| compound | space group | method | volume [Å³/atom] |
|---|---|---|---|
| NbWO5 | I4mm, No. 107 | PBE | 18.7 |